Simulation summary

InSb (F-43m), in shear on (111) along [1-10], other stresses relaxed / DFT (PBEsol) (remark: the same calculation in r2SCAN missed its lab check) / theoretical shear strength at the first true-stress peak 2.67 GPa
TiO2 (P42/mnm), rutile-type structure, in shear on (001) along [010], other stresses relaxed / r2SCAN meta-GGA (remark: this method missed its lab check; in r2SCAN an instability sets in before the peak) / theoretical shear strength at the first true-stress peak 34.9 GPa / ideal-strength-to-shear-modulus ratio 0.272